We ran r²SCAN on Zn2TeS in P-4m2 (remark: signs depend on the cell's orientation) and found that its piezoelectric stress coefficient (e15) is -0.03 C/m² and its piezoelectric stress coefficient (e31) is -0.05 C/m².

When electrons as charge carriers in MgBa2P2 in No. 36 is calculated with HSE06 with spin–orbit coupling, the highest power factor over relaxation time (300 K) is 5.2 ×10¹⁰ W/(m K² s), the highest power factor over relaxation time (600 K) is 17 ×10¹⁰ W/(m K² s) and the highest power factor over relaxation time (900 K) is 31 ×10¹⁰ W/(m K² s).

When SrP in P-62m (at 300 K) is calculated with r2SCAN+rVV10, the median free path (heat carriers) is 43 nm, the median speed (heat carriers) is 2.7 km/s and the median lifetime (heat carriers) is 13 ps.

When MgBi2Te4 in No. 166 is calculated with r2SCAN+rVV10 (remark: without LO-TO splitting), the highest zone-center phonon frequency is 214 cm-1.